Simulation summary

Crystal; Case; Functional; Remark; ²⁷Al Fermi contact coupling A_iso [MHz]; b(²⁷Al) = (A∥ − A_iso)/2 [MHz]
corundum (Al₂O₃); defect pair of a Ca substitutional on Al and a Zr substitutional on Al, charge +1, spin 1/2, about C1 symmetry, nucleus: Al with 6 O at 1.79 to 2.19 Å, 2.19 Å from the atom with the most spin; r²SCAN on HSE06 geometries; the isotropic part lacks core polarization; -17.7; 0.34